DFT results

Q: What does WC give for a PoSe3(001) slab [Im-3m] (thickness t = 17.6 Å)?
A: The work function φ is 5.21 eV.

Q: What does DFT (LDA) give for a C2CaCoFe(100) slab [I-4m2] (thickness t = 10.2 Å)?
A: The work function φ is 4.15 eV.

Task: estimate the r2SCAN+rVV10 result for a CaIrNiP2(100) slab [I-4m2] (thickness t = 3.9 Å).
Answer: work function φ 3.91 eV

Q: What does hybrid DFT (HSE06) give for a (111) slab of Ru3V (thickness t ≈ 9 Å)?
A: The work function φ is 4.69 eV.